Calculated properties

* Al<sub>2</sub>O<sub>3</sub> on (0001) Al<sub>0.25</sub>Ga<sub>0.75</sub>N, Ga atom (bonded to 1 O at 1.88 Å, 2 N at 1.91 Å and 1 F at 1.92 Å; bonded to the added F; 0.8 Å into the Al0.25Ga0.75N from the interface at the Ga face (0001) of Al0.25Ga0.75N) at an N vacancy with added F (charge 0; 0.6 Å into the Al0.25Ga0.75N from the interface at the Ga face (0001) of Al0.25Ga0.75N) in a stack: HSE06 (remark: one small model of the interface; the glass has partly ordered) q<sub>IAO</sub>(Ga) in the ground state 1.00 e
* Si<sub>3</sub>N<sub>4</sub>/GaN (polar faces), Ga atom (bonded to 3 N at 1.97 to 2.07 Å and 1 Ga at 2.76 Å; 1.8 Å from the defect's centre; 4.1 Å into the GaN from the interface at the N face (000-1) of GaN) at an N vacancy (charge -1; 3.3 Å into the GaN from the interface at the N face (000-1) of GaN) in a stack: HSE06 (remark: one small model of the interface) q<sub>IAO</sub>(Ga) in the ground state 0.55 e
* a-Al<sub>2</sub>O<sub>3</sub> on a-In<sub>3</sub>GaZn<sub>2</sub>O<sub>8</sub>, Ga atom (bonded to 3 O at 1.89 to 1.92 Å and 1 In at 2.71 Å; 1.8 Å from the defect's centre; 1.2 Å into the amorphous In3GaZn2O8 from the interface) at an O vacancy (charge 0; 1.1 Å into the amorphous In3GaZn2O8 from the interface) in a stack: HSE06 (remark: one small model of the interface; includes a wider rearrangement of the stack; atoms move off their sites) q<sub>IAO</sub>(Ga) in the ground state 0.81 e